## LaY3Sc4O12 (Pm)
DD-r²SCANH with spin-orbit coupling results
calculated band gap: 7.06 eV

## Ti6Al2C (Fm-3m), (111) surface
r²SCAN results
work function: 4.18 eV

## ScV2O6 (Cm, #8)
r²SCANh results
volume: 13.3 Å³/atom

## Ba2W3O10 (C2/m)
r²SCAN+rVV10 results
energy of formation: -2.73 eV/atom

## Ba2La2Se5 (Cmce, #64)
r²SCAN+rVV10 results
energy of formation: -2.38 eV/atom

## Cd4TeSe3 (I-42m)
r²SCAN+rVV10 results
shear modulus: 14 GPa
Young's modulus: 39 GPa

## Ir3Au2 (R-3m, #166), (01-12) face
r²SCAN results
surface energy: 1.63 J/m2

## Mn3Al2Si3O12 (Ia-3d, #230)
r²SCAN+U results
remark: the magnetic order is undecided
net moment: 0.00 μB/atom

## Hf2TcAl (P4/mmm, #123)
r²SCAN results
energy of formation: -0.56 eV/atom

## LaPd2Si (Pnma, #62)
r²SCAN results
energy of formation: -0.93 eV/atom

## SnSb3 (R-3m, #166)
r²SCAN+rVV10 results
energy of formation: 0.00 eV/atom

## Cu2MgGeTeSe3 (Cm, #8), (001) face
r²SCAN results
surface energy: 0.32 J/m2

## Be2Si2AsP3 (C2, #5)
r²SCAN+rVV10 results
volume: 17.1 Å³/atom

## LiVSiO4 (Pnma, #62)
r²SCAN+U results
remark: the magnetic order is undecided
net moment: 0.29 μB/atom

## NaErTi2O6 (Pmn2_1, #31)
HSE06, on the structure from r²SCANh results
electronic permittivity in HSE06: 4.95

## Sc2TeS2 (P-3m1, #164)
r²SCAN+D3, from the elastic constants results
longitudinal sound speed of a polycrystal: 5.13 km/s
shear sound speed of a polycrystal: 2.49 km/s
Debye temperature from the elastic constants: 284 K

## ordered CdSe0.75S0.25 (Pmm2, #25)
Boltzmann equation in r²SCAN+rVV10 results
share of the lattice thermal conductivity that is tunnelling between modes at 300 K by the Boltzmann equation in r2SCAN: 1.78 %
ratio of the best direction's lattice thermal conductivity to the worst's at 300 K by the Boltzmann equation in r2SCAN: 1.19
lattice thermal conductivity in its worst direction at 300 K by the Boltzmann equation in r2SCAN: 5.03 W/(m K)
mean width of the phonons, as a share of their frequency, at 300 K by the Boltzmann equation in r2SCAN: 2.28 %
mean lattice thermal conductivity in r2SCAN with dispersion forces at 300 K: 5.56 W/(m K)

## Fe2CoPt4Cu (P4mm, #99)
r²SCAN results
bulk modulus: 220 GPa

## NaLuS2 (R-3m)
HSE results
energy of formation: -2.01 eV/atom

## YCoC2 (Amm2, #38)
r²SCAN, from the optical spectrum results
plasma energy of the free electrons: 2.20 eV

## SrMnPF (P4/nmm, #129)
HSE results
birefringence at 193 nm on HSE06's bands: 0.829
refractive index at 193 nm on HSE06's bands: 1.83

## Zr3B4 (Immm, #71)
r²SCAN results
density: 6.20 g/cm³
energy above competing phases: 37 meV/atom
cohesive energy: 6.83 eV/atom
states at Fermi level: 0.41 per eV per atom

## CdCr4Se8 (F-43m)
time-dependent r²SCAN results
main peak of electron energy loss by TDDFT: 19.6 eV

## Ag4(SO4)Se (P2_13, #198)
r²SCAN results
calculated band gap: 0.35 eV

## Zr10Al3Sb3 (P-62m)
r²SCAN results
volume: 21.7 Å³/atom

## CaBi3O7 (Pnma, #62)
r²SCAN results
volume: 15.5 Å³/atom

## Ta6Fe16Si7 (Fm-3m, #225)
GGA-PBEsol results
shear modulus: 158 GPa
Young's modulus: 398 GPa

## Al2Te3 (Cc)
r²SCAN+rVV10 results
volume: 31.7 Å³/atom

## defect chalcopyrite zinc indium selenide
derived from AMSET without the carriers' screening of phonons (r²SCAN's bands fitted to HSE06's, with spin-orbit coupling), and from the phonons' Boltzmann equation (r²SCAN+rVV10) results
peak figure of merit with electrons at 600 K for the lattice scaled from 300 K: 0.102

## Ti3Sb (I4/mcm, #140)
r²SCAN results
density: 6.05 g/cm³
energy above competing phases: 78 meV/atom
cohesive energy: 4.52 eV/atom
states at Fermi level: 0.72 per eV per atom

## HfAu (P4/nmm, #129)
r²SCAN results
density: 16.17 g/cm³
energy above competing phases: -24 meV/atom
cohesive energy: 5.48 eV/atom
states at Fermi level: 0.47 per eV per atom

## stannite copper magnesium tin sulfide
Boltzmann equation in r²SCAN results
share of the lattice thermal conductivity that is tunnelling between modes in r2SCAN at 300 K: 2.47 %
ratio of the best direction's lattice thermal conductivity to the worst's at 300 K by the Boltzmann equation in r2SCAN: 1.12
lattice thermal conductivity in its worst direction at 300 K by the Boltzmann equation in r2SCAN: 5.37 W/(m K)
mean width of the phonons, as a share of their frequency, in r2SCAN at 300 K: 3.4 %
mean lattice thermal conductivity at 300 K by the Boltzmann equation in r2SCAN: 5.80 W/(m K)